r²SCAN predicts that Ba3RhO5 in Immm has a formation energy from the elements of -2.28 eV per atom.
GGA-PBEsol predicts that ThScSn in I4/mmm has a formation energy from the elements of -0.53 eV per atom.
r2SCANh predicts that Bi2CuFeO6 in R3 has a formation energy from the elements of -1.21 eV per atom.
HSE predicts that Sm3CdN in Pm-3m has a formation energy from the elements of -0.84 eV per atom.
r2SCAN+rVV10 gives Na2(O2)Br in C2/c a formation energy from the elements of -1.25 eV per atom.
r2SCAN+rVV10 predicts that NdNiBr in P-3m1 has a formation energy from the elements of -1.15 eV per atom.
r²SCAN predicts that CaPt3O6 in Cmmm has a formation energy from the elements of -1.24 eV per atom.
r²SCAN predicts that ζ-Ta4C3 in R-3m (no spin) has a formation energy from the elements of -0.71 eV per atom.
r2SCAN+U predicts that ErCrO4 in I4_1/amd has a formation energy from the elements of -2.82 eV per atom.
r²SCAN gives Pr4CoNi in Pmc21 a formation energy from the elements of -0.04 eV per atom.
r2SCAN+rVV10 predicts that InSbS in C2/m has a formation energy from the elements of -0.43 eV per atom.
r²SCAN predicts that GdRuSb2 in P4/nmm has a formation energy from the elements of -0.71 eV per atom.
r²SCAN predicts that MgPt8 in I4/mmm has a formation energy from the elements of -0.29 eV per atom.
r2SCAN+rVV10 gives CuGeSiP3 in Cm a formation energy from the elements of -0.20 eV per atom.
rev-vdW-DF2 gives NbSe5 in C2/m a formation energy from the elements of -0.38 eV per atom.
r²SCAN gives LuYGa6 in P6_3/mmc a formation energy from the elements of -0.52 eV per atom.